First-principles data

With r2SCAN, we obtain for Rh3Ni3Ru2Al8 [P4/mmm] (P4/mmm order with 83% unlike pairs) a mass density of 7.364 g cm⁻³, an average distance from each atom to its closest neighbor of 2.544 Å, a length of lattice vector a of 4.186 Å and a lattice constant c of 11.62 Å.

With PBEsol, we obtain for F6 Pb1 Rb1 Rh1 [F-43m, #216] (pressurized to 2 GPa) a theoretical Eg^dir of 1.844 eV.

With r2SCAN, we obtain for Cu1 P1 Pt1 Te2 [Cmc21, #36] a length of lattice vector a of 3.987 Å, a b of 17.34 Å, a lattice constant c of 6.252 Å, a mass density of 8.375 g cm⁻³, an average distance from each atom to its closest neighbor of 2.485 Å and a shortest Te–neighbor distance in the first coordination shell of 2.489 Å.

Calculations on Al1 Ir1 Rh1 Ti1 [I-4m2, #119] with r2SCAN+SOC yield a N(E) within ~0.2 eV of EF of 0.259 states/eV per atom and a mean Fermi velocity ⟨vF⟩ of 6.347 10⁵ m/s.

With PBEsol, we obtain for Al3 B1 N3 P1 [Cm, #8] a volume of 11.2 Å^3/atom.

With PBEsol, we obtain for Ge2 O7 Sr3 [I4/mmm, #139] (+1.5% strain applied along the [110] axis) an effective mass of electrons of 0.35 m₀.

With PBEsol, we obtain for B1 Ba2 Br1 O3 [P321, #150] an effective mass of electrons of 0.50 m₀.

Calculations on Ag1 Rh7 [Fm-3m, #225] with BLYP yield an enthalpy of formation of 0.14 eV atom⁻¹.

Calculations on K2CuC2O6 [Fdd2] (at 9 GPa) with r2SCAN (remark: doubtful: the result may have an error that comes from the set-up or the analysis) yield a direction-averaged hole mass mh (harmonic mean) of 4.562 m₀.

Calculations on Cu11 Ir1 [P-62m, #189] (+3% biaxial strain parallel to (11-20)) with r2SCAN yield a length of lattice vector a of 4.492 Å, a lattice constant c of 8.620 Å, a mass density of 10.14 g cm⁻³, an average distance from each atom to its closest neighbor of 2.509 Å, a shortest Ir–neighbor distance in the first coordination shell of 2.525 Å and a distance from iridium to the furthest atom in its first coordination sphere of 2.651 Å.

Calculations on Ag8 Zr1 [I4/mmm, #139] with GFN1-xTB (tight binding) yield a volume of 19.6 Å^3/atom.

With r2SCAN, we obtain for Sr3Zn4Si2 [C2/m] (+1.5% biaxial strain in the (001) plane) a volume of 24.7 Å^3/atom.

Calculations on Bi2 S4 Sr1 [R-3m, #166] with rev-vdW-DF2 yield a bulk modulus of 37 GPa.

With r2SCAN+rVV10, we obtain for Bi1 Sb1 Sn1 Te4 [P21/m, #11] a volume of 33.5 Å^3/atom.

With rev-vdW-DF2, we obtain for 2H-NbS2 [P63/mmc, #194] (remark: doubtful: a label or description may not fit the structure that was computed) a relative total energy (R3m phase taken as zero) of -0.38 meV per atom.

With r2SCAN+D3(BJ), we obtain for S4 Sn1 Te1 [P-1, #2] a theoretical band gap of 1.10 eV.